Computed values

formula & space group & system & functional & result \\
\hline
GeSi12C & R3m & substitutional gallium on the germanium site, 1 of 4 replaced & r2SCAN & a 3.759 Å; lattice constant c 65.01 Å; average distance from the dopant site to its 4 nearest neighbors 2.352 Å; per-atom volume change ΔV/V_0 -0.033 % \\
calcium peroxide (CaO2) & Pna2_1 & (100) face, 10.5 Å thick layer & r2SCAN & calculated band gap E_g 3.2 eV \\